{"formula": "zinc-blende SiGe", "case": "silver at the silicon position, an ordered alloy, charge +1, spin 1, about Cs symmetry, nucleus: Ge with 3 Si at 2.37 to 2.40 Å and 1 Ag at 2.53 Å, 4.16 Å from the atom with the most spin, mean of 2 alike", "xc": "r2SCAN on HSE06 geometries", "remark": "the isotropic part lacks core polarization", "isotropic ⁷³Ge hyperfine coupling a [MHz]": -16.1, "axial ⁷³Ge hyperfine coupling b (A∥ = a + 2b) [MHz]": -6.37}
{"formula": "bare (10-10) face of GaN", "case": "N atom (in H7NSi3; bonded to 3 Si) of reacted trisilylamine (split into H7NSi3 (on N) and 2 × H (on Ga)), θ = 1.01 nm⁻²", "xc": "HSE06 ΔSCF on r2SCAN+rVV10 geometries", "remark": "not checked against measurements; other products may be lower", "core-level N 1s binding-energy shift (relative to N bonded to 3 Si in gaseous SiH3(NSi2H6)) [eV]": -0.72}